We ran ωB97M-V//r2SCAN+rVV10 on the reaction Cu(CNCH3)* + CNCH3(g) → Cu(CNCH3)2* at a top Cu atom (originally bonded to 3 Cl) on CuCl(110) (1.60 nm² slab cell) (remark: not checked against measurements; the whole slab distorted, so it may not be the real surface) and found that its reaction energy of the ligand's uptake is -0.73 eV.